Computed values

DFT (PBEsol) run on TiTaC₂ (#123), using the ZrTaC₂ cell parameters finished: lowest zone-centre optic mode frequency (negative when imaginary) = 201.5 1/cm
DFT (PBEsol) run on Co₂Ti₂NiCuAl₆ (#25) finished: volume per atom = 13 Å³/atom
vdW-DF-cx run on Fe₂CoPd (#123), -1.5% (001) biaxial strain finished: density of states N(E) averaged over approximately EF ± 0.2 eV = 0.822 states/eV per atom, mean carrier speed at the Fermi energy = 3.145 10⁵ m/s, spin polarization near the Fermi level = -62.51 %, maximum spin magnetic moment on a single atom = 2.827 Bohr magnetons
DFT (PBE) run on Pb₄Sn₂S₄TeSe (#38) finished: computed minimum direct energy gap = 0.833 eV